First-principles data

Q: What does rev-vdW-DF2 give for SiH$_{3}$SiHSiH$_{3}$ on Si-terminated tetragonal MoSi$_{2}$(112) with 12.1 preadsorbed O atoms per nm² (periodic surface cell of 1.24 square nanometres) (remark: the surface itself rearranges; the layer has a lower arrangement that the search missed; may include a further rebuilding of the surface)?
A: The shortest bond from adsorbate H to surface Si is 1.82 Å, the shortest bond from adsorbate Si to surface Si is 2.39 Å, the longest Si-H bond length within the adsorbate is 1.55 Å and the Si-Si bond length within the adsorbate is 2.34 Å.